DFT results

Calculations on a Ga atom (with a share of the trapped electrons; neighbours O at 1.86, 1.89 and 1.90 Å; nearest metal In at 2.62 Å; 4.11 Å from the defect) at interstitial H (charge -1; as a hydroxyl; nearest metals Ga at 2.3 Å, Ga at 2.7 Å, Ga at 2.7 Å, Ga at 2.7 Å and In at 2.8 Å) in amorphous In-Ga-O with In:Ga = 1:5 with r²SCAN (remark: a learned potential made the glass; metals trap two of the electrons, and in HSE06 such forms are almost never as stable as charge +1; includes a lasting rearrangement of the glass) yield a change in s-orbital occupation in the atomic sphere relative to the same atom in the defect-free structure of 0.09.